Computed values

Crystal	Symmetry	Case	Theory	Result
TlNaS	P3m1, No. 156	-	DFT-LDA	calculated energy gap 1.31 eV
Y2CN2O2	P-3m1, No. 164	shear strain of +2.25% between the [11-20] and [1-100] directions	r2SCAN meta-GGA	lowest ω_opt(Γ) (< 0 if imaginary) 120.5 1/cm; mean high-frequency relative permittivity 3.798; zero-frequency electronic refractive index (directional average) 1.949
Ti2HfS3Se2Te	Cm, No. 8	-	r2SCAN+D3(BJ)	volume 22.6 Å3/atom
Ba4P2S	Cmce, No. 64	-	DFT (PBEsol)	volume 36.6 Å3/atom